When the reaction Ti(NMe2)4 → Ti(NMe2)3* + NMe2* (Ti(NMe2)4 = tetrakis(dimethylamido)titanium) at a full inhibitor layer of aniline (bound by aniline → C6H6N* + ½ H2; 1.9 per nm²) on bare Ru(0001) (1.57 nm² cell, gas at 10 Pa) is calculated with transition-state theory on optB88-vdW//r²SCAN+rVV10 (remark: not checked against measurements; from a constrained structure, not a true saddle; the product can fall back, so it assumes a further step that takes 1 s; with estimated vibrations), the base-10 logarithm of the per-site net rate in s⁻¹ at 150 °C, assuming no competing reactions is -13.0, the base-10 logarithm of the per-site net rate in s⁻¹ at 250 °C, assuming no competing reactions is -14.4 and the base-10 logarithm of the per-site net rate in s⁻¹ at 350 °C, assuming no competing reactions is -15.3.